Calculated properties

Q: What does a learned potential (on structures that it relaxed and DFT didn't) give for mullite-type YMn2O5 (ion: O, by: vacancy, directions: 3)?
A: The migration barrier for O by vacancies in all three directions, by a learned potential is 2.18 eV.

Task: estimate the a learned potential (on structures that it relaxed and DFT didn't) result for orthorhombic HgZn3O4 (Pmn21) (ion: O, by: vacancy, directions: 3).
Answer: migration barrier for O by vacancies in all three directions, by a learned potential 1.08 eV

Task: estimate the a learned potential (on structures that it relaxed and DFT didn't) result for rhombohedral CaSnO3 (R-3) (ion: O, by: vacancy, directions: 3).
Answer: migration barrier for O by vacancies in all three directions, by a learned potential 1.62 eV

Task: estimate the a learned potential (on structures that it relaxed and DFT didn't) result for Li2HfTeO6 (R3) (ion: O, by: vacancy, directions: 3).
Answer: migration barrier for O by vacancies in all three directions, by a learned potential 1.72 eV